r2SCAN+rVV10 gives francium zirconium telluride (Fr2ZrTe3) (Cmcm) an enthalpy of formation of -1.2 eV atom⁻¹.
r²SCAN predicts that nickel sulfide (Ni4S) (P-42_1c) has a nearest-neighbour bond length d(Ni–S) of 2.17 Å.
r2SCAN shifted to the HSE06 gap predicts that barium europium zirconium oxide (BaEuZr2O6) (P4/mmm) has an ordinary-ray index of refraction at a wavelength of 589 nm of 2.12 and a n_c(589 nm) of 2.11.
r2SCAN shifted to the HSE06 gap gives CuHo2Ge4O12 (P-1) (remark: 4f levels left out) a direct absorption edge (α = 1 μm⁻¹) of 5.33 eV, a computed absorption onset energy minus bandgap of 1.04 eV, a direct absorption edge (α = 10 μm⁻¹) of 5.89 eV, a direct optical absorption coefficient α at λ = 589 nm of 0.00 per μm and an ideal solar conversion efficiency of a 0.5 micron thick PV cell without phonon-assisted absorption of 0.0 %.
r2SCAN+rVV10 gives cesium yttrium zirconium sulfide (Cs2Y2ZrS6) (C2/m) a CBM effective mass of 0.75 m₀.
r2SCAN shifted to the HSE06 gap gives barium thorium hafnium oxide (Ba2ThHfO6) (I4/m) a zero-frequency electronic refractive index of 1.98, a high-frequency dielectric constant ε_∞ of 3.93, a 589 nm refractive index of 2.02, a Δn (long-wavelength limit) of 0.025, a birefringence Δn at 589 nm of 0.027 and a V_d of 42.
r2SCAN+rVV10 predicts that sodium neptunium selenide (Na5NpSe6) (C2/m) has a N(E_F) including spin-orbit coupling of 0.64 per eV per atom.
r2SCAN+rVV10 shifted to the HSE06 gap predicts that yttrium sulfide (R-3c) has a zero-frequency electronic refractive index of 2.33, a high-frequency dielectric constant ε_∞ of 5.45, a 589 nm refractive index of 2.46, a Δn (long-wavelength limit) of 0.032, a birefringence Δn at 589 nm of 0.037 and a V_d of 14. In the lab, Y2S3 (P21/m) shows a refractive index of 2.61 (at 589 nm, only one index listed).